First-principles data

HCO adsorbed on Cl-precovered Mo(110) with 8.9 Cl atoms per nm², 1.12 nm² cell / RPBE//rev-vdW-DF2 (remark: the same calculation in rev-vdW-DF2 missed its lab check on clean surfaces) / formation energy (against CH4(g), H2O(g) and H2(g)): 2.94 eV / change in adsorption energy from the clean surface (positive if weaker): 1.98 eV
Rh(PF3)3(ads) on Rh(111) / r2SCAN+rVV10//rev-vdW-DF2 (remark: the same calculation in rev-vdW-DF2 missed its lab check; a bond is so stretched that an adsorbate may be little more than its pieces; some starts fell apart, so it may be short-lived; the slab's lower magnetic state isn't used) / formation energy (against Rh(s), HF(g), PH3(g) and H2(g)): -9.09 eV
SiClCH3 adsorbed on Si-terminated MnP-type RhSi(011) (axes b < a < c) / r2SCAN+rVV10//rev-vdW-DF2 (remark: the same calculation in rev-vdW-DF2 missed its lab check; some starts fell apart, so it may be short-lived) / formation energy (against CH4(g), SiH4(g), HCl(g) and H2(g)): -1.95 eV
an interstitial N2 molecule in amorphous In-Ga-Zn oxide (In:Ga:Zn = 5:1:6), at a site beside a void where it rests at charge 0 as an N2 molecule, with N bonded to no metal, and N bonded to In at 2.57 Å, Fermi level at the conduction band minimum, against N2 gas / HSE06 (relaxed in HSE06) (remark: a learned potential made the glass; not checked against measurements; without dispersion; one site in one model) / formation energy (charge 0): 1.50 eV
H2_i molecule in a-In-Ga-Zn-O at an In:Ga:Zn atomic ratio of 2:1:1, mean over sites beside voids, Fermi level at the conduction band minimum, against H2 gas / DD-PBE0 (remark: a learned potential made the glass; not checked against measurements) / formation energy (charge 0, where H2 stays whole): 0.24 eV
CH2C(CH)OH(ads) on Cu(111) / optB88-vdW//rev-vdW-DF2 (remark: the same calculation in rev-vdW-DF2 missed its lab check) / formation energy (against CH4(g), H2O(g) and H2(g)): 4.28 eV
CHCHCH adsorbed on Si-terminated tetragonal MoSi2(112) / r2SCAN+rVV10//rev-vdW-DF2 (remark: the same calculation in rev-vdW-DF2 missed its lab check) / formation energy (against CH4(g) and H2(g)): 3.51 eV
interstitial N2 in low-density a-InGaZnO4 (5.24 g/cm³), at a site beside a void where it rests at charge 0 as an N2 molecule, with N bonded to no metal, and N bonded to In at 2.61 Å, Fermi level at the conduction band minimum, against N2 gas / HSE06 hybrid DFT (remark: a learned potential made the glass; not checked against measurements; without dispersion; one site in one model) / formation energy (charge 0): 0.23 eV
COH adsorbed on Si-terminated Mo5Si3(110) / rev-vdW-DF2 (remark: this method missed its lab check) / formation energy (against CH4(g), H2O(g) and H2(g)): 1.39 eV
CH(ads) on Ni(111) / optB88-vdW//rev-vdW-DF2 (remark: the same calculation in rev-vdW-DF2 missed its lab check) / formation energy (against CH4(g) and H2(g)): 1.03 eV
RuCp(CO) adsorbed on Ru(10-15) / RPBE//rev-vdW-DF2 (remark: the same calculation in rev-vdW-DF2 missed its lab check) / formation energy (against Ru(s), CH4(g), H2O(g) and H2(g)): 6.35 eV
oxygen vacancy in 1:4:1 amorphous In-Ga-Zn oxide (In:Ga:Zn cation ratio), mean over sites, Fermi level at the conduction band minimum, against ½O2 / r2SCAN meta-GGA (remark: a learned potential made the glass; not checked against measurements; some of its traps are shallow in r2SCAN, and may ionise in a larger cell) / formation energy (charge 0): 3.88 eV
Si2 adsorbed on the (111) facet of NiSi2 with Si as the terminating layer / rev-vdW-DF2 (remark: this method missed its lab check; an adsorbate's atoms are at most weakly bonded to each other; some starts fell apart, so it may be short-lived) / formation energy (against SiH4(g) and H2(g)): 0.56 eV
CH3C(CH)CH2 adsorbate on the Al/Ir-terminated IrAl(110) facet / optB88-vdW//rev-vdW-DF2 (remark: the same calculation in rev-vdW-DF2 missed its lab check) / formation energy (against CH4(g) and H2(g)): 3.22 eV
interstitial F in a non-crystalline In-Ga-Zn mixed oxide (In:Ga:Zn = 1:3:2 by moles of metal), at a site where it rests at charge -1 as a fluoride ion, with F bonded to Zn at 2.04 Å, In at 2.22 Å, In at 2.23 Å, Fermi level at the conduction band minimum, against ½F2 / HSE06 (relaxed in HSE06) (remark: a learned potential made the glass; not checked against measurements; one site in one model) / formation energy (charge -1): -3.48 eV
CH2CCH adsorbed on Ni/Si-terminated NiSi(111) / optB88-vdW//rev-vdW-DF2 (remark: the same calculation in rev-vdW-DF2 missed its lab check) / formation energy (against CH4(g) and H2(g)): 2.76 eV
a-InGaZnO (In:Ga:Zn = 1:1:4) with one O atom replaced by N, mean over sites, Fermi level at the conduction band minimum, against ½N2 and ½O2 / r2SCAN meta-GGA (remark: a learned potential made the glass; not checked against measurements, and a related check on crystals missed) / formation energy (charge +1): 5.37 eV / formation energy (charge -1): 4.16 eV
molecule of N2 occupying an interstice in an amorphous oxide of In and Zn in the atomic ratio 1:5, at a site beside a void where it rests at charge 0 as an N2 molecule, with N bonded to no metal, and N bonded to Zn at 2.21 Å, Fermi level at the conduction band minimum, against N2 gas / r2SCAN meta-GGA (remark: a learned potential made the glass; not checked against measurements; without dispersion; one site in one model) / formation energy (charge 0): 1.22 eV
HCOO adsorbed on F-precovered Ir(111) with 13.6 F atoms per nm², 1.03 nm² cell / RPBE//rev-vdW-DF2 (remark: the same calculation in rev-vdW-DF2 missed its lab check on clean surfaces) / formation energy (against H2O(g), CH4(g) and H2(g)): 1.84 eV / change in adsorption energy from the clean surface (positive if weaker): -0.19 eV
HCO adsorbed on Ru/Si-terminated CsCl-type RuSi(110) / r2SCAN+rVV10//rev-vdW-DF2 (remark: the same calculation in rev-vdW-DF2 missed its lab check) / formation energy (against CH4(g), H2O(g) and H2(g)): 1.94 eV
a-InGaZnO (In:Ga:Zn = 10:1:1) with one O atom replaced by N, at an O site originally bonded to Zn at 2.03 Å, In at 2.13 Å, In at 2.16 Å, In at 2.37 Å, Fermi level at the conduction band minimum, against ½N2 and ½O2 / r2SCAN meta-GGA (remark: a learned potential made the glass; not checked against measurements, and a related check on crystals missed; one site in one model; includes a lasting rearrangement of the glass) / formation energy (charge +1): 4.74 eV
Ni(CH2CHCH2)Cp adsorbed on Al/Ni-terminated NiAl(110) / r2SCAN+rVV10//rev-vdW-DF2 (remark: the same calculation in rev-vdW-DF2 missed its lab check) / formation energy (against Ni(CH2CHCH2)Cp(g)): -0.67 eV / formation energy (against Ni(s), CH4(g) and H2(g)): 10.24 eV
an O vacancy near the interface of amorphous ZrO2 on amorphous Al2O3, 0.5 Å into the amorphous Al2O3 from interface 2, at a site bonded to 2 Al + 1 Zr, Fermi level at the VBM of amorphous ZrO2, against O2 molecules / r2SCAN meta-GGA (remark: one site in one model; a nearby site is lower; a lower state of another sort isn't counted; a lower structure may be missing; not checked against measurements) / formation energy (charge +2): 1.07 eV
F on O's site in amorphous In-Ga oxide (In:Ga = 1:2), at an O site originally bonded to Ga at 1.79 Å, Ga at 1.83 Å, Fermi level at the conduction band minimum, against ½F2 and ½O2 / HSE06 (relaxed in HSE06) (remark: a learned potential made the glass; not checked against measurements; one site in one model) / formation energy (charge +1): -0.47 eV / formation energy (charge -1): -0.56 eV
CH3CH2CH2CH2 adsorbed on Co(0001) / optB88-vdW//rev-vdW-DF2 (remark: the same calculation in rev-vdW-DF2 missed its lab check) / formation energy (against CH4(g) and H2(g)): 2.09 eV
AlCp adsorbed on Al/Sc-terminated Al3Sc(111) / optB88-vdW//rev-vdW-DF2 (remark: the same calculation in rev-vdW-DF2 missed its lab check) / formation energy (against AlCp(g)): -1.67 eV / formation energy (against Al(s), CH4(g) and H2(g)): 4.92 eV
near-interface Si vacancy in Si3N4/Si(001), 9.3 Å into the Si from interface 2, at a site bonded to 4 Si, Fermi level at the VBM of Si, against Si / r2SCAN meta-GGA (remark: one site in one model; a nearby site is lower; a lower state of another sort isn't counted; the defect moves or rebonds away from this site; not checked against measurements) / formation energy (charge -1): 4.43 eV
Al(CH3CH(CH2)CH3)2Cp adsorbed on Al-terminated Al3Ti(110) / optB88-vdW//rev-vdW-DF2 (remark: the same calculation in rev-vdW-DF2 missed its lab check) / formation energy (against Al(CH3CH(CH2)CH3)2Cp(g)): -1.00 eV / formation energy (against Al(s), CH4(g) and H2(g)): 9.66 eV
one added water molecule (whole or as two hydroxyls) in amorphous In2O3, mean over sites beside voids, Fermi level at the conduction band minimum, against water vapour / r2SCAN meta-GGA (remark: a learned potential made the glass; not checked against measurements, and a related check on crystals missed; without dispersion) / formation energy (charge 0, as two hydroxyls): -1.50 eV / formation energy (charge 0, as a whole molecule): -0.72 eV
an O vacancy near the interface of HfO2/SiO2 on Si(001), 1.1 Å into the amorphous HfO2 from interface 2, the first interface of SiO2 with HfO2, at a site bonded to 3 Hf, Fermi level at the VBM of Si, against O2 molecules / HISS (remark: one site in one model; not checked against measurements) / formation energy (charge +1): 5.95 eV / formation energy (charge 0): 7.07 eV
missing O atom near the interface of a Si4O5N2 film on Si(001), 2.7 Å into the amorphous Si4O5N2 from interface 2, at a site bonded to 2 Si, Fermi level at the VBM of Si, against O2 molecules / HISS (remark: one site in one model; not checked against measurements) / formation energy (charge +1): 6.64 eV / formation energy (charge 0): 6.37 eV
CH3CHCH adsorbate on the Co/Si-terminated CoSi(100) facet / optB88-vdW//rev-vdW-DF2 (remark: the same calculation in rev-vdW-DF2 missed its lab check) / formation energy (against CH4(g) and H2(g)): 1.82 eV